Computed values

1. Ga3Pt2Ge (space group Pn-3m): r2SCAN density 10.58 g/cm³, energy above competing phases 4 meV/atom, cohesive energy 4.51 eV/atom, states at Fermi level 0.42 per eV per atom
2. Al4Hf12C9 (space group P-3m1): r2SCAN formation energy -0.93 eV/atom